Calculated properties

According to DFT-LDA, In3SbS2Se4 (Cm) has a m_h* (harmonic average over directions) of 0.500 mₑ.

According to revPBE+D3(BJ), CaGe2O5 (P-1, No. 2) (uniaxial strain ε = +3% along [010]) (remark: doubtful) has a m_h* (harmonic average over directions) of 2.992 mₑ.

According to DFT (PBEsol), Li7NbO6 (R3) (+2% biaxial strain in the (10-10) plane) has a m_h* (harmonic average over directions) of 1.259 mₑ, a ΔE vs. the undeformed cell of 3.633 meV atom⁻¹ and a mean biaxial stress (tension positive) of 3.546 GPa.

At the DFT (PBE) level, Mg2Cd3ZnTe6 (C222, No. 21) (uniaxial strain ε = +1% along [100]) shows a m_h* (harmonic average over directions) of 0.265 mₑ, a ΔE vs. the undeformed cell of 0.245 meV atom⁻¹ and a uniaxial stress (tension positive) of 0.254 GPa.

At the DFT (PBE) level, PbNb2O6 (R3) (+1% biaxial strain in the (0001) plane) shows a m_h* (harmonic average over directions) of 2.500 mₑ, a ΔE vs. the undeformed cell of 1.432 meV atom⁻¹ and a mean biaxial stress (tension positive) of 1.784 GPa.

At the rSCAN level, ordered InP0.4As0.6 (Imm2, No. 44) shows a m_h* (harmonic average over directions) of 0.074 mₑ.

At the DFT (PBEsol) level, HfSi3O8 (P3m1) shows a m_h* (harmonic average over directions) of 1.623 mₑ.

According to DFT (PBE), NaTaO3 (R-3, No. 148) (remark: doubtful) has a m_h* (harmonic average over directions) of 3.458 mₑ.